formula  space group  functional  formation energy from the elements [eV atom⁻¹]  measured
K3CoO3I  P63/m  r²SCAN+U+rVV10  -1.5  -
CoPS  P21/c  r2SCAN meta-GGA  -0.6  -
orthorhombic Rb5Nb4VO15  #28  r²SCAN+rVV10  -2.7  -
monoclinic ThCBr  #12  r²SCAN+rVV10  -1.3  -
Nb5AuGaB  Fmmm  GGA-PBE  -0.3  -
rhombohedral MnFe2O4  #160  r²SCAN+U  -1.8  MnFe2O4 (spinel, Fd-3m): formation enthalpy = -292.8 kcal/mol (298 K, galvanic cell EMF)
RbMnO2  P-62c  r2SCAN meta-GGA  -1.8  -
rhombohedral Ge3B4O12  #146  GGA-PBE  -2.0  -